gaseous BMe2(NMe2)⁺, doublet, cation of: (dimethylamino)dimethylborane / ωB97X-D3(BJ) / central atom–ligand distance d(B–C): 1.555 angstrom / distance between the boron and nitrogen atoms: 1.512 angstrom / C-B-C bond angle: 126 deg / C–B–N interatomic angle: 117 deg
insertion B(CH3)3(g) + SiH2(g) → CH3B(CH3)SiH2CH3(g) / ωB97X-D3(BJ) / first reactant's reacting B–C bond length: 1.58 angstrom / first-reactant Mayer bond order for the B–C bond that undergoes reaction: 1.19 / first reactant's Hirshfeld charge on boron: 0.20 e
gas-phase ligand exchange between BCl3 and Al(CH3)3 to form BCl2CH3 and Al(CH3)2Cl / ωB97X-D3(BJ) / length of the newly formed B–C bond in the first product: 1.56 angstrom / MBO(B–C) for the new bond in the first product: 1.21 / Hirshfeld atomic charge of boron in product 1: 0.18 e / r(Al–Cl) for the bond formed in the second product: 2.11 angstrom / MBO of the newly formed Al–Cl bond in product 2: 1.14 / Hirshfeld charge of the aluminum atom in the second product: 0.58 e
gaseous BMe(OH)2⁺, doublet, cation of: dihydroxy(methyl)borane / ωB97X-D3(BJ) / distance between the boron and carbon atoms: 1.901 angstrom / shortest distance from the central boron atom to a ligand oxygen atom: 1.303 angstrom / max. central atom-ligand distance d(B-O): 1.310 angstrom / narrowest C–B–O angle: 108 deg / largest carbon–boron–oxygen bond angle: 111 deg / O-B-O bond angle: 141 deg
gaseous B(vinyl), name: vinylboron / ωB97X-D3(BJ) / central atom–ligand distance d(B–C): 1.536 angstrom
gaseous BMe(OiPr)⁺, singlet, cation of: isopropoxo(methyl)boron / ωB97X-D3(BJ) / central atom–ligand distance d(B–C): 1.511 angstrom / distance between the boron and oxygen atoms: 1.220 angstrom / C–B–O interatomic angle: 179 deg
gaseous BMe(OMe)2 / PBE0-D3(BJ) / d(B-C), centre to ligand: 1.570 angstrom / d(B-O), centre to ligand: 1.360 angstrom / IAO atomic charge at the B center: 0.58 e / QTAIM charge on the central B: 2.24 e
intermediate formed when Ta(CH3)3Cl2 undergoes gas-phase ligand exchange with BH3 to yield TaH(CH3)2Cl2 and BH2CH3, spin singlet, original and newly formed bonds coexisting / ωB97X-D3(BJ) / B-C bond distance (bond that forms during the reaction): 1.65 angstrom / Mayer bond order of the B–C bond formed in the reaction: 0.88
B(CH3)3 + SiH4 → CH3B(CH3)SiH3 + CH4 (silylation, gas phase) / ωB97X-D3(BJ) / first reactant's reacting B–C bond length: 1.58 angstrom / first-reactant Mayer bond order for the B–C bond that undergoes reaction: 1.19 / first reactant's Hirshfeld charge on boron: 0.20 e / bond distance d(H–Si) (reactant 2, reacting bond): 1.48 angstrom / H-Si Mayer BO (reacting bond, reactant 2): 0.96
post-reaction complex for the gas-phase ligand metathesis AlH(CH3)2 + BCl3 → AlH(CH3)Cl + BCl2CH3, S = 0 / ωB97X-D3(BJ) / B-C bond distance (bond that forms during the reaction): 1.57 angstrom / Mayer bond order of the B–C bond formed in the reaction: 1.27
gaseous BMe(OEt)⁺, singlet, cation of: ethoxo(methyl)boron / ωB97X-D3(BJ) / central atom–ligand distance d(B–C): 1.509 angstrom / distance between the boron and oxygen atoms: 1.221 angstrom / C–B–O interatomic angle: 179 deg
gaseous BMe(NEtMe), name: (ethylmethylamido)(methyl)boron / ωB97X-D3(BJ) / central atom–ligand distance d(B–C): 1.574 angstrom / distance between the boron and nitrogen atoms: 1.385 angstrom / C–B–N interatomic angle: 128 deg